Computed values

a-HfO2 with a surface OH coverage of 6.7 per nm², reaction GeH4 → GeH3* + H*, 1.19 nm² cell
functional: r²SCAN+rVV10
remark: one patch of a glass that a learned potential made
partial charge of the reacting O atom at the transition state from Bader analysis: -1.36 e
partial charge of the reacting Hf atom at the transition state from Bader analysis: 2.64 e
partial charge of the reacting Ge atom at the transition state from Bader analysis: 1.63 e
partial charge of the reacting H atom at the transition state from Bader analysis: -0.57 e

a-SiO2 with a surface OH coverage of 4.1 per nm², reaction O-H* + HfCpCl3 → O-HfCl3* + CpH (HfCpCl3 = trichloro(cyclopentadienyl)hafnium) at a full inhibitor layer of bis(dimethylamino)dimethylsilane (bound by SiMe2(NMe2)2 + H* → SiC4H12N* + C2H7N; 2.1 per nm²), less one molecule per cell,, 1.45 nm² cell
functional: r²SCAN+rVV10
remark: one patch of a glass that a learned potential made; the reference layer relaxed to a lower form; the slab has a lower form
partial charge of the reacting O atom at the transition state from Bader analysis: -1.49 e
partial charge of the reacting H atom at the transition state from Bader analysis: 0.43 e
partial charge of the reacting Hf atom at the transition state from Bader analysis: 2.46 e
partial charge of the reacting C atom at the transition state from Bader analysis: -0.19 e

a-Al2O3 with a surface OH coverage of 7.2 per nm², reaction O-H* + PH2(tBu) → O-PH(tBu)* + H2 (PH2(tBu) = (tert-butyl)phosphine), 1.11 nm² cell
functional: r²SCAN+rVV10
remark: one patch of a glass that a learned potential made; the slab has a lower form
partial charge of the reacting O atom at the transition state from Bader analysis: -1.46 e
partial charge of the reacting P atom at the transition state from Bader analysis: 1.41 e